DFT results

monoclinic CsCuCoF6 (space group C2/c) by r2SCAN+U → E_f -2.33 eV/atom
orthorhombic RbCrON (space group I2_12_12_1) by DFT (r2SCAN) → cell volume per atom 16.6 Å3/atom